compound  space group  theory  volume [Å³/atom]
BiInS2  No. 11  r²SCAN  27.0
KSnO2  No. 2  r²SCAN  17.6